formula, space group, system, functional, net moment [μB/atom]
Rb2Fe2Ge2O7, Cm, -, r2SCAN, 0.62
PdCoF4, No. 65, -, PBE, 0.21
Nb9Co4Ge, I4/mcm, -, PBE, 0.00
Cr2S3, No. 148, on the lattice of Cr2Se3, r2SCAN, 1.20
GdInN2, R-3m, +2% biaxial strain in the (0001) plane, WC, 1.75
VHfSe4, -, "2D sheet, on the lattice of HfVS4", PBEsol, 0.16
NiY2O4, No. 139, -, PBE, 0.05
Ni2YNaF8, No. 97, -, PBE+U, 0.33
Pt3Pd3CoMn, No. 25, +2.25% shear strain between [010] and [100], PBE, 0.96
FeBiLaScO6, No. 146, "+2.4% biaxial strain in the (0001) plane, other dimensions held", mBJ, 0.50
VReS4, P-3m1, at 0.5 GPa, vdW-DF-cx, 0.07
VAl2Ge, P4/mmm, -, PBEsol, 0.32
NiS, No. 225, +1.5% uniaxial strain along [111], LDA, 0.00
K2Pd3CrO6, R-3m, -, PBE+U, 0.17
CoGeCrO4, No. 62, -, PBE+U, 0.00
Co2Hf, No. 227, -, optB88-vdW, 0.15